Simulation summary

- MoAl2 in Fm-3m: r²SCAN (remark: doubtful) lowest Γ-point phonon frequency excluding acoustic modes (imaginary reported as negative) 273.8 cm-1
- trigonal Al3As2Sb in P3m1, trigonal: r²SCAN (remark: without LO-TO splitting) highest optical phonon frequency at Γ 380 cm-1
- wurtzite AlN in P63mc, -1.6% uniaxial strain along [0001]: MEAM (force field) lowest Γ-point phonon frequency excluding acoustic modes (imaginary reported as negative) 208.4 cm-1
- monoclinic Ge3O8Si in P2/m, monoclinic: SevenNet-l3i5 (machine-learned potential) formation energy from the elements -1.8 eV atom⁻¹